BaGe3Se4 (Pm) / r2SCAN+rVV10 shifted to the HSE06 gap / static refractive index n(0): 3.29 / high-frequency dielectric constant: 10.8 / refractive index n (λ = 589 nm): 3.76 / optical birefringence (λ → ∞): 0.387 / 589 nm birefringence: 0.927 / direct absorption onset at α = 1 μm⁻¹: 1.11 eV
PaSeSBr (P3m1, No. 156) / r2SCAN+rVV10 shifted to the HSE06 gap / static refractive index n(0): 2.79 / high-frequency dielectric constant: 7.77 / refractive index n (λ = 589 nm): 3.61 / optical birefringence (λ → ∞): 0.280 / 589 nm birefringence: 0.625 / direct absorption onset at α = 1 μm⁻¹: 2.19 eV
Rb2Pb2O3 (I213, No. 199) / r2SCAN shifted to the HSE06 gap + spin-orbit coupling / static refractive index n(0): 2.13 / high-frequency dielectric constant: 4.55 / refractive index n (λ = 589 nm): 2.36 / direct absorption onset at α = 1 μm⁻¹: 1.99 eV / calculated energy difference ΔE (absorption onset minus band gap): 0.11 eV / direct absorption onset at α = 10 μm⁻¹: 3.08 eV
FrLiMnSe2 (I-4m2, No. 119) / r2SCAN+rVV10 shifted to the HSE06 gap / static refractive index n(0): 2.17 / high-frequency dielectric constant: 4.71 / refractive index n (λ = 589 nm): 2.28 / optical birefringence (λ → ∞): 0.089 / 589 nm birefringence: 0.121 / Abbe's number: 14